Calculated properties

- tetragonal SnSiGe2 (space group No. 115), P_Ge (next to 4 Si), 1-in-16 replacement: DFT-LDA calculated energy of the lowest unoccupied state relative to the highest occupied state 0.000 eV
- monoclinic Sr2InSn (space group No. 11), Hf_Sr (next to 4 In and 3 Sn), 1-in-16 replacement: r2SCAN+D3(BJ)-ATM (remark: doubtful: it includes the strain energy of another functional's geometry) substitution energy E_sub 2.14 eV
- ε-Co3N, Br_N, 1-in-6 replacement: SCAN+rVV10 density of states within about 0.4 eV of the Fermi energy 0.750 states/eV per atom, electron spin polarization in an energy window around EF -40.76 %, net spin magnetic moment per cell 25.11 Bohr magnetons, maximum site-projected spin moment 1.616 Bohr magnetons
- triclinic CaGe2O5, Re_Ca, 1-in-4 replacement: r2SCAN meta-GGA calculated widest band gap in the vicinity of the Fermi level 1.781 eV, calculated energy of the lowest unoccupied state relative to the highest occupied state 0.000 eV
- CaV3Sb4 (space group Fmmm), Sn substituting for Sb (6-fold site), 1 in 16: HSE06 hybrid DFT (remark: doubtful: the cell isn't fully relaxed) density of states within about 0.4 eV of the Fermi energy 0.538 states/eV per atom
- monoclinic Hg2Zn3SeS2Te2 (space group No. 8): Stillinger-Weber (force field) cell volume per atom 25.8 Å³/atom
- tetragonal Sr4CaS5 (space group No. 139), (100)-oriented surface, 4.2 Å thick layer: PET-OMAD-S (machine-learned potential) surface energy 0.74 J/m²
- HfTiSe4, nanosheet: DFT (PBEsol) work function φ 5.29 eV
- tetragonal NaAlI4 (space group No. 82), (100)-oriented surface, 7.1 Å thick layer: DFT-LDA VBM depth below vacuum 6.70 eV
- TiSe (space group P-6m2), (11-20) surface, 10.1 Å film: r2SCAN+SOC work function φ 3.79 eV
- BaIr4Ge6 (space group I-42m), neutral Ir vacancy, 33-atom cell, from the pure elements: SevenNet-0 (machine-learned potential) formation enthalpy 1.34 eV
- triclinic LaAu3As2 (space group No. 2), (100)-oriented surface, 8.4 Å thick layer: DFT (PBEsol) avg. NN distance rNN 2.575 Å, film thickness (nucleus to nucleus) 7.488 Å, closest atom–atom distance 2.456 Å
- γ-MoC (space group P-6m2), Lu substituting for Mo, 1 in 18: DFT (PBEsol) substitution energy E_sub 2.51 eV
- HfGeO4 (space group P-421m), Ga substituting for Ge, 1 in 4: DFT (PBEsol) substitution energy E_sub 1.12 eV
- trigonal Sr3Ti2AlO9 (space group No. 164), v_O[0] (next to 1 Al and 1 Ti), simulation box of 45 atoms: r2SCAN+rVV10 density of states within about 0.4 eV of the Fermi energy 0.259 states/eV per atom
- cubic Cu6InO8Cl (space group No. 225), He_i[0], simulation box of 32 atoms: r2SCAN meta-GGA density of states within about 0.4 eV of the Fermi energy 0.447 states/eV per atom
- perovskite-type CdGeO3, Bi_Ge, 1-in-8 replacement: r2SCAN+rVV10 substitution energy E_sub 3.58 eV
- BaPdGeSi2 (space group I4mm): r2SCAN meta-GGA lattice parameter a 4.452 Å, lattice parameter c 10.41 Å, crystallographic density Dx 5.994 g/cm^3, avg. NN distance rNN 2.671 Å, closest atom–atom distance 2.453 Å
- rock-salt CdS, Sb_Cd, dopant: Sb, 25%: DFT (PBEsol) (remark: doubtful) net spin magnetic moment per cell 0.120 Bohr magnetons, maximum site-projected spin moment 0.042 Bohr magnetons
- hexagonal LaRhP (space group No. 194), (11-20)-oriented surface, 8.2 Å thick layer: r2SCAN meta-GGA avg. NN distance rNN 2.550 Å, film thickness (nucleus to nucleus) 6.217 Å, closest atom–atom distance 2.281 Å
- orthorhombic LaVO3 (space group No. 62), (100)-oriented surface, 5.5 Å thick layer: HSE06 hybrid DFT (remark: not the ground state) VBM depth below vacuum 3.89 eV
- orthorhombic LaPtGa2Al (space group No. 44), (100)-oriented surface, 12.8 Å thick layer: HSE06 hybrid DFT density of states within about 0.2 eV of the Fermi energy 0.439 states/eV per atom
- rhombohedral Mo3N2 (space group No. 166), C_N, 1-in-14 replacement: DFT (PBEsol) substitution energy E_sub 0.99 eV
- rhombohedral Sr3Au2Al7 (space group No. 166): DFT (PBEsol) (remark: without LO-TO splitting) highest-frequency Γ mode without LO–TO splitting 324 cm-1